## alpha-GeTe, Si_Te defect
HSE results
Si–Ge nearest-neighbour bond length for charge -2: 2.55 Å
Si displacement from the ideal lattice site, charge state -2: 0.14 Å

## α-GeSe, Si_Se defect
r2SCAN+rVV10 results
Si–Ge nearest-neighbour bond length for charge 0: 2.46 Å
Si displacement from the ideal lattice site, charge state 0: 0.75 Å
Si–Ge nearest-neighbour bond length for charge -2: 2.43 Å
Si displacement from the ideal lattice site, charge state -2: 0.10 Å